| compound | symmetry | system | functional | work function [eV] |
|---|---|---|---|---|
| Y3RuGe3(2 0 -1) | C2/m | - | r²SCAN | 2.7 |
| Ni3B(1 2 1) | Pnma | nonmagnetic calculation | LDA | 5.4 |
| Nb2VC2(1 3 1) | C2/c | - | r²SCAN | 3.9 |
| RaTaS3 | P63/mmc | (21-30) surface | r2SCAN+rVV10 | 3.5 |
| SmPd2Al3 | P6/mmm | (11-20) surface | r²SCAN | 4.0 |
| Sc2RhIn(1 0 0) | Fm-3m | - | r²SCAN | 3.6 |
| SrMo3Te3(10-10) | P6_3/m | - | r2SCAN+rVV10 | 3.1 |
| Ni5Pd7(4 0 -3) | C2/m | - | r²SCAN | 4.7 |
| TaPt3(0001) | P6_3/mmc | - | r²SCAN | 5.2 |
| Sb5Se(1 5 0) | Imm2 | - | r2SCAN+rVV10 | 4.5 |
| FeB-type NdPt(1 0 1) | - | - | r²SCAN | 2.5 |
| Ti8Si(1 1 0) | I4/mmm | - | r²SCAN | 4.2 |
| Li2RhGa(1 1 0) | F-43m | - | GGA-PBEsol | 3.7 |
| LaVGe3 | P63/mmc | (10-10) surface | GGA-PBEsol | 3.9 |
| Hf3S(0 1 0) | Cmcm | - | r²SCAN | 3.7 |
| NiCuAl(1 3 1) | Cmcm | nonmagnetic calculation | RPBE | 4.7 |
| YAg4Al2 | I4/mmm | (101) surface | r²SCAN | 4.5 |
| VAgAl(0 0 1) | P4/nmm | - | GGA-PBEsol | 4.6 |
| AgV2O6(1 0 0) | P-1 | - | r²SCAN | 6.6 |
| Tm3HfN4(2 0 1) | Cmmm | - | r²SCAN | 1.8 |
| Fe2CuGe2(0 1 3) | Pmma | - | r²SCAN | 4.6 |
| Ti3N2(1 0 0) | C2/m | - | r²SCAN | 3.5 |
| Magnéli phase V6O11(0 1 0) | - | - | r²SCAN | 4.8 |
| Sr3Pt2(10-10) | R-3 | - | r2SCAN+rVV10 | 2.8 |